First-principles data

r2SCAN+rVV10 run on α-AlF3(01-12) with a single AlF3 ad-unit, ligand transfer F* + HI → I* + HF, which hands I to the added Al atom (originally bonded to 5 F), surface unit cell of 1.92 nm² finished: I-Al separation at the saddle point (bond formed in the reaction) = 2.87 Å, H-F separation at the saddle point (bond formed in the reaction) = 1.14 Å, hydrogen-iodine distance in the transition-state geometry, for the bond that breaks = 1.90 Å, fluorine-aluminum distance in the transition-state geometry, for the bond that breaks = 1.81 Å, lower bound for the TS imaginary mode (magnitude) = 222 cm⁻¹